First-principles data

## Na₄SiO₄ (space group P1̄, no. 2), evaluated at temperature T = 600 K
DFT-r2SCAN results
lattice thermal conductivity (a): 1.8 W/(m K)
lattice thermal conductivity (b): 1.7 W/(m K)
lattice thermal conductivity (c): 1.8 W/(m K)

## B3 BeSe, evaluated at temperature T = 300 K
DFT-r2SCAN results
lattice thermal conductivity: 100 W/(m K)
isotopically pure lattice thermal conductivity: 240 W/(m K)
lattice thermal conductivity in 100 nm grains: 37 W/(m K)
lattice thermal diffusivity: 52 mm²/s
isochoric heat capacity: 1.91 MJ/(m³ K)
heat capacity weighted anharmonic linewidth percent of frequency: 0.20

## FeHfSbO₆ (space group P4₂nm, no. 102), evaluated at temperature T = 300 K
r2SCAN+U results
lattice thermal conductivity (a): 12 W/(m K)
lattice thermal conductivity (b): 12 W/(m K)
lattice thermal conductivity (c): 12 W/(m K)

## Ti₂Ni₂GeSb (space group I4̄2d, no. 122), evaluated at temperature T = 600 K
DFT-r2SCAN results
remark: metallic, and in good metals electrons carry most of the heat; the lattice part leaves out scattering by electrons, so may be too high
lattice thermal conductivity: 4.8 W/(m K)
isotopically pure lattice thermal conductivity: 4.8 W/(m K)
lattice thermal conductivity in 100 nm grains: 3.5 W/(m K)
lattice thermal diffusivity: 1.9 mm²/s
isochoric heat capacity: 2.54 MJ/(m³ K)
heat capacity weighted anharmonic linewidth percent of frequency: 1.3

## BiRhO₃ (space group R3c, no. 161), evaluated at temperature T = 600 K
DFT-r2SCAN results
lattice thermal conductivity: 4.6 W/(m K)
isotopically pure lattice thermal conductivity: 4.6 W/(m K)
lattice thermal conductivity in 100 nm grains: 3.2 W/(m K)
lattice thermal diffusivity: 1.5 mm²/s
isochoric heat capacity: 3.15 MJ/(m³ K)
heat capacity weighted anharmonic linewidth percent of frequency: 4.3

## BaV₂SiO₈ (space group P3̄, no. 147), evaluated at temperature T = 300 K
DFT-r2SCAN results
lattice thermal conductivity: 3.0 W/(m K)
isotopically pure lattice thermal conductivity: 3.0 W/(m K)
lattice thermal conductivity in 100 nm grains: 2.6 W/(m K)
lattice thermal diffusivity: 1.4 mm²/s
isochoric heat capacity: 2.10 MJ/(m³ K)
heat capacity weighted anharmonic linewidth percent of frequency: 2.9

## Sr₂MnWO₆ (space group P2₁/c, no. 14), evaluated at temperature T = 600 K
r2SCAN+U results
lattice thermal conductivity (a): 1.7 W/(m K)
lattice thermal conductivity (b): 1.6 W/(m K)
lattice thermal conductivity (c): 1.8 W/(m K)

## CsYZnTe₃ (space group Cmcm, no. 63), evaluated at temperature T = 300 K
r2SCAN+rVV10 results
lattice thermal conductivity: 1.2 W/(m K)
isotopically pure lattice thermal conductivity: 1.3 W/(m K)
lattice thermal conductivity in 100 nm grains: 1.0 W/(m K)
lattice thermal diffusivity: 1.1 mm²/s
isochoric heat capacity: 1.14 MJ/(m³ K)
heat capacity weighted anharmonic linewidth percent of frequency: 2.2

## LiCo₂O₄ (space group P2/m, no. 10), evaluated at temperature T = 600 K
r2SCAN+U results
lattice thermal conductivity: 7.2 W/(m K)
isotopically pure lattice thermal conductivity: 7.2 W/(m K)
lattice thermal conductivity in 100 nm grains: 6.2 W/(m K)
lattice thermal diffusivity: 1.8 mm²/s
isochoric heat capacity: 4.05 MJ/(m³ K)
heat capacity weighted anharmonic linewidth percent of frequency: 7.7

## NiMnCr₂O₆ (space group R3, no. 146), evaluated at temperature T = 600 K
r2SCAN+U results
lattice thermal conductivity: 12 W/(m K)
isotopically pure lattice thermal conductivity: 12 W/(m K)
lattice thermal conductivity in 100 nm grains: 7.6 W/(m K)
lattice thermal diffusivity: 3.1 mm²/s
isochoric heat capacity: 3.93 MJ/(m³ K)
heat capacity weighted anharmonic linewidth percent of frequency: 1.4

## columbite MnNb₂O₆, evaluated at temperature T = 300 K
r2SCAN+U results
lattice thermal conductivity (a): 4.3 W/(m K)
lattice thermal conductivity (b): 4.5 W/(m K)
lattice thermal conductivity (c): 7.2 W/(m K)

## YAsO₃ (space group R3m, no. 160), evaluated at temperature T = 600 K
DFT-r2SCAN results
lattice thermal conductivity: 3.7 W/(m K)
isotopically pure lattice thermal conductivity: 3.7 W/(m K)
lattice thermal conductivity in 100 nm grains: 2.7 W/(m K)
lattice thermal diffusivity: 1.7 mm²/s
isochoric heat capacity: 2.22 MJ/(m³ K)
heat capacity weighted anharmonic linewidth percent of frequency: 5.1